According to r2SCAN+rVV10, a C atom (bonded to 2 O and C) of intact adsorbed acetic acid on fluorinated anatase TiO2(101) bearing F at 5.2 terminal and 5.2 bridging sites per nm² (coverage 0.86 per nm²) has a distance from C to its nearest bonded O neighbour of 1.24 Å, a longest C-O bond distance of 1.31 Å, a length of the C–C bond of 1.48 Å and a height along the surface normal, measured from the adsorbate-free slab's topmost heavy atom of 1.1 Å.